DFT results

1. Ir1 Pd1 Si2 Sr1 (space group I-4m2, tetragonal): DFT (r2SCAN) reflectance at 450 nm 35 %, reflectance at 550 nm 46 %, reflectance at 633 nm 56 %, reflectance at 650 nm 57 %
2. Ca8RhIn2 (space group C2/m): DFT (r2SCAN) N(E_F) 0.82 per eV per atom